Computed values

Compound; Space group; Case; Functional; Remark; ΔE_f [eV]
Li6PO5Br; F-43m, cubic; neutral native oxygen interstitial (O(i)), 52-atom simulation cell, with respect to the elemental phases; r²SCAN; doubtful: the run may have ended in a false, metastable or unconverged electronic or spin state; 4.75
V2Ru; I4/mmm, tetragonal; neutral boron at an interstitial site (B(i)), 27-atom supercell, Ru-rich conditions; r²SCAN; -; 1.80
InZnBr3; P1, triclinic; neutral zinc-on-indium antisite (Zn(In)) (site 2 of 2), 30-atom simulation cell, with respect to the elemental phases; HSE06; doubtful: it includes the strain energy of another functional's geometry; 1.32
Zr5Ru; P4/mmm, tetragonal; neutral zirconium vacancy defect (Vac(Zr)) (site 2 of 3), 24-atom supercell, Zr-rich conditions; r2SCAN+SOC; -; 3.18
Hf2TiPd4As4; P1, triclinic; neutral palladium-on-hafnium antisite (Pd(Hf)) (15-fold site), 33-atom simulation cell, with respect to the elemental phases; HSE06; doubtful: it includes the strain energy of another functional's geometry; 2.57
Ba8SrPt4; P-1; neutral Ba interstitial, 26-atom cell, from the pure elements; MACE-MPA-0 (machine-learned potential); -; 1.03
Sr5MgZn2; Fmmm, orthorhombic; neutral zinc-on-magnesium antisite (Zn(Mg)), 32-atom simulation cell, with respect to the elemental phases; r2SCAN+SOC; doubtful: it includes the strain energy of another functional's geometry; -0.11
Sr3FeCu2O9; P-3; neutral Sr vacancy (site 2 of 2), 45-atom cell, from the pure elements; r2SCAN+rVV10; -; 10.27
ZrSHCl; R3m, rhombohedral; neutral native chlorine interstitial (Cl(i)), 28-atom simulation cell, with respect to the elemental phases; r2SCAN+D3(BJ); -; 2.88
Cd5S3Se2; C2; neutral Cd vacancy (site 1 of 3), 30-atom cell, from the pure elements; WC; doubtful: it includes the strain energy of another functional's geometry; 3.68
Cd2HgZnSe4; Amm2, orthorhombic; neutral cadmium vacancy defect (Vac(Cd)), 32-atom simulation cell, with respect to the elemental phases; PBEsol; -; 2.83
In4GaTe3Se2; C2/m, monoclinic; neutral gallium-on-selenium antisite (Ga(Se)), 30-atom simulation cell, with respect to the elemental phases; PBEsol; -; 0.64
Nb2FeB2; P4/mbm, tetragonal; neutral native boron interstitial (B(i)), 30-atom simulation cell, with respect to the elemental phases; PET-OMat-S (machine-learned potential); -; 0.59
YHfSb; P4/nmm, tetragonal; neutral yttrium-on-hafnium antisite (Y(Hf)), 24-atom simulation cell, with respect to the elemental phases; HSE06; doubtful: it includes the strain energy of another functional's geometry; 0.02
Fe2SSe; P4mm, tetragonal; neutral selenium vacancy defect (Vac(Se)), 32-atom simulation cell, with respect to the elemental phases; r2SCAN+rVV10; doubtful: it includes the strain energy of another functional's geometry; 2.58
Sn3Ge2; I-4m2, tetragonal; neutral native tin interstitial (Sn(i)), 30-atom supercell, Sn-rich conditions; r²SCAN; -; 2.75
NaYCoWO6; P2_1, monoclinic; neutral yttrium-on-tungsten antisite (Y(W)), 40-atom simulation cell, with respect to the elemental phases; HSE06; doubtful: it includes the strain energy of another functional's geometry; 0.92
HfZrV4; F-43m, cubic; neutral zirconium-on-vanadium antisite (Zr(V)), 24-atom simulation cell, with respect to the elemental phases; HSE06; doubtful: it includes the strain energy of another functional's geometry; 0.18
Cd2HgS3; P63mc; neutral H interstitial, 36-atom cell, from the pure elements; PBEsol+D3(BJ); doubtful: it includes the strain energy of another functional's geometry; 0.91
Nb3VRu4; P4/mmm, tetragonal; neutral vanadium vacancy defect (Va(V)), 32-atom simulation cell, with respect to the elemental phases; PET-OMat-S (machine-learned potential); -; 2.15
GaAl5N3As3; P1, triclinic; neutral nitrogen vacancy defect (Vac(N)) (site 1 of 3), 24-atom simulation cell, with respect to the elemental phases; SCAN+rVV10; doubtful: it includes the strain energy of another functional's geometry; 2.90
ScNi4Cu; F-43m, cubic; neutral scandium-on-copper antisite (Sc(Cu)), 24-atom simulation cell, with respect to the elemental phases; PBEsol; doubtful; -1.65
W2S3Se; Imm2, orthorhombic; neutral selenium-on-tungsten antisite (Se(W)) (next to 4 S and 2 Se), 24-atom simulation cell, with respect to the elemental phases; PET-OMat-S+D3(BJ) (machine-learned potential); -; 5.35
Nb2CrPt9; P4/mmm, tetragonal; neutral platinum vacancy defect (Vac(Pt)) (site 2 of 4), 24-atom simulation cell, with respect to the elemental phases; optPBE-vdW; doubtful: it includes the strain energy of another functional's geometry; 1.55
HfFeCo4; F-43m, cubic; neutral iron-on-hafnium antisite (Fe(Hf)), 24-atom simulation cell, with respect to the elemental phases; PBEsol; -; 2.32
Ti3Mo3Al2; R32, rhombohedral; neutral carbon at an interstitial site (C(i)), 32-atom simulation cell, with respect to the elemental phases; SevenNet-0 (machine-learned potential); -; 0.28
Ba7Al10; R-3m, rhombohedral; neutral barium vacancy defect (Vac(Ba)) (13-fold site), 34-atom supercell, Ba-rich conditions; SG4; doubtful: it includes the strain energy of another functional's geometry; 2.17
InGa7As3Sb5; Pm, monoclinic; neutral antimony vacancy defect (Vac(Sb)) (site 2 of 5), 32-atom simulation cell, with respect to the elemental phases; PBEsol; -; 1.83
Sr2H3B5O11; C2, monoclinic; neutral boron vacancy defect (Vac(B)) (site 3 of 3), 42-atom simulation cell, with respect to the elemental phases; r²SCAN; -; 9.25
Hg5ZnTe6; P3m1, trigonal; neutral mercury vacancy defect (Vac(Hg)) (site 5 of 5), 48-atom simulation cell, with respect to the elemental phases; r²SCAN; -; 1.57
HfPtSe2Te2; P-3m1, trigonal; neutral selenium-on-tellurium antisite (Se(Te)), 24-atom simulation cell, with respect to the elemental phases; r2SCAN+rVV10; -; -0.90
PdF5; C2/c, monoclinic; neutral fluorine vacancy defect (Vac(F)) (site 2 of 3), 36-atom supercell, Pd-rich conditions; rev-vdW-DF2; doubtful: it includes the strain energy of another functional's geometry; 0.18